Simulation summary

Task: estimate the PBEsol result for Ga3AlAs4 in Cm (remark: doubtful: it includes the strain energy of another functional's geometry).
Answer: ΔE$_{f}$ -0.3 eV per atom

Task: estimate the PBE result for In$_{2}$Ga$_{2}$Sb$_{3}$P in Fmm2 (remark: doubtful: it includes the strain energy of another functional's geometry).
Answer: ΔE$_{f}$ -0.1 eV per atom

Q: What does PBE give for W$_{3}$Ta$_{2}$MoB$_{2}$P$_{2}$ in Pm?
A: The ΔE$_{f}$ is -0.4 eV per atom.

Task: estimate the PBE result for Fe$_{3}$Ni$_{2}$ in C2/m.
Answer: ΔE$_{f}$ 0.0 eV per atom